r2SCAN+rVV10 run on bare Cu(111), reaction C4H7O2* → C4H7O* + O* at a full inhibitor layer of butanoic acid (bound by nPrCOOH → C4H7O2* + ½ H2; 6.1 per nm²), 1.48 nm² cell (remark: this method missed its lab check on layers' densities and losses) finished: activation energy = 2.21 eV
r2SCAN+rVV10 run on dried non-crystalline SiO2 featuring exposed, strained Si sites and free OH groups at an areal density of 1.4 nm⁻², reaction O-[C3H9Si]* + HfCl4 → O-HfCl3* + [C3H9Si]Cl at a full inhibitor layer of (dimethylamino)trimethylsilane (bound by SiMe3(NMe2) → SiC3H9* + C2H6N*; 0.7 per nm²), 1.45 nm² cell (remark: one patch of a glass that a learned potential made; the slab has a lower form) finished: d(Si–Cl) of the reacting pair at the TS = 2.68 angstrom, d(Hf–O) of the reacting pair at the TS = 2.10 angstrom, d(Si–O) of the reacting pair at the TS = 2.19 angstrom, d(Hf–Cl) of the reacting pair at the TS = 2.50 angstrom
transition-state theory on r2SCAN+rVV10 run on amorphous MoO3 with 4.1 OH per nm² (a model of molybdenum's native oxide), carrying the product of Ru(chd)(CO)3 → Ru(chd)(CO)2* + CO, H2 adsorbed, 1.46 nm² cell, gas at 10 Pa (remark: not checked against measurements; one patch of a glass that a learned potential made; the precursor's own reaction is doubtful) finished: log10 of the fractional coverage of physisorbed or chemisorbed intact molecules in equilibrium with the gas at 250 °C, not counting reactions = -8.8
optB88-vdW//r2SCAN+rVV10 run on HfO2 (amorphous, bare surface), reaction [C4H9S]* + Ru(tmm)(CO)3 → [C4H9S]Ru(tmm)(CO)2* + CO (Ru(tmm)(CO)3 = tricarbonyl(trimethylenemethane)ruthenium) at a full inhibitor layer of butanethiol (bound by BuSH → C4H9S* + H*; 0.8 per nm²), 1.19 nm² cell (remark: not checked against measurements; an unconfirmed saddle; one patch of a glass that a learned potential made) finished: transition-state level, with the zero of energy at the separated reactants = 0.45 eV, transition-state energy relative to the adsorbed state = 1.67 eV
r2SCAN+rVV10 run on disordered RuO2 adlayer on Ru(0001) with surface OH coverage of 3.8 per nm² (model of native RuOx on Ru), reaction O-H* + Ru(EtCp)2 → O-Ru(EtCp)* + EtCpH (Ru(EtCp)2 = bis(ethylcyclopentadienyl)ruthenium) at a full inhibitor layer of butanethiol (bound by BuSH + OH* → C4H9S* + H2O; 3.8 per nm²), less one molecule per cell,, 1.57 nm² cell (remark: not checked against measurements; a spectator ligand has slipped on or left its metal; an unconfirmed saddle; its electronic state is in doubt; one patch of a glass that a learned potential made; the reference layer relaxed to a lower form) finished: transition-state level, with the zero of energy at the separated reactants = 2.83 eV, transition-state destabilization by the inhibitor (positive if raised), inhibited minus uninhibited surface at their respective best sites = 2.55 eV
optB88-vdW//r2SCAN+rVV10 run on bare ruthenium(0001), H2O adsorbed on a full inhibitor layer of 1-hexyne (bound by BuCCH → C6H9* + ½ H2; 6.3 per nm²), 1.57 nm² cell (remark: r2SCAN+rVV10 missed its lab check on layers' densities and losses) finished: molecular adsorption energy (negative if bound) = -0.17 eV
transition-state theory on optB88-vdW//r2SCAN+rVV10 run on bare TiN(100), Mo(CO)6 adsorbed on a full inhibitor layer of bis(dimethylamino)dimethylsilane (bound by SiMe2(NMe2)2 → SiC4H12N* + C2H6N*; 1.1 per nm²), less one molecule per cell,, 1.78 nm² cell, gas at 10 Pa (remark: not checked against measurements; its electronic state is in doubt; with estimated vibrations) finished: log10 of the fractional coverage of physisorbed or chemisorbed intact molecules in equilibrium with the gas at 250 °C, not counting reactions = -0.2
transition-state theory on rev-vdW-DF2//r2SCAN+rVV10 run on bare tungsten(110), MoO2Cl2 adsorbed on a full inhibitor layer of aniline (bound by aniline → C6H6N* + ½ H2; 2.7 per nm²), less one molecule per cell,, 1.48 nm² cell, gas at 10 Pa (remark: not checked against measurements; with estimated vibrations) finished: log10 of the fractional coverage of physisorbed or chemisorbed intact molecules in equilibrium with the gas at 400 °C, not counting reactions = 0.0
transition-state theory on HSE06-D3(BJ)//r2SCAN+rVV10 run on amorphous WO3 with 4.1 OH per nm² (a model of tungsten's native oxide), carrying the product of Mo(C6H6)2 → Mo(C6H6)* + C6H6, H2 adsorbed, 1.46 nm² cell, gas at 10 Pa (remark: not checked against measurements; one patch of a glass that a learned potential made; the precursor's own reaction is doubtful) finished: log10 of the fractional coverage of physisorbed or chemisorbed intact molecules in equilibrium with the gas at 250 °C, not counting reactions = -7.7
r2SCAN+rVV10 run on Si(100)-(2×1), with one H on each dimer atom, carrying the product of Si-H* + Mo(NMe2)4 → Si-Mo(NMe2)3* + HNMe2, H2 adsorbed, 1.18 nm² cell (remark: the precursor's own reaction is doubtful) finished: change in surface dipole moment per simulation cell upon adsorption (positive when its positive end faces outward) = -0.06 e Å, shift in the adsorption energy due to zero-point vibrations = 0.19 eV, entropy of adsorption in the harmonic approximation at 250 °C and 1 bar = -131 J/(mol K)
transition-state theory on ωB97M-V//r2SCAN+rVV10 run on amorphous Si3N4 film surface with NH2 and NH site densities of 4.3 and 4.3 nm⁻², respectively, H2O adsorbed on a full inhibitor layer of 1,2,4-triazole (bound by triazole + NH2* → C2H2N3* + NH3; 3.4 per nm²), 1.16 nm² cell (remark: r2SCAN+rVV10 missed its lab check on layers' densities and losses; one patch of a glass that a learned potential made; the slab has a lower form) finished: Arrhenius activation energy for molecular desorption (250 °C) = 0.69 eV, log10 of the first-order rate constant for molecular desorption in s⁻¹ at 150 °C = 8.4, log10 of the first-order rate constant for molecular desorption in s⁻¹ at 250 °C = 10.0, log10 of the first-order rate constant for molecular desorption in s⁻¹ at 350 °C = 11.0, log10 of the first-order rate constant for molecular desorption in s⁻¹ at 450 °C = 11.8
optB88-vdW//r2SCAN+rVV10 run on bare platinum(111), reaction HfCp(NMe2)3 → Hf(NMe2)3* + C5H5* (HfCp(NMe2)3 = (cyclopentadienyl)tris(dimethylamido)hafnium), 1.07 nm² cell (remark: not checked against measurements; its electronic state is in doubt) finished: E(adsorbed products) − E(separated reactants), with the surface annealed = -3.47 eV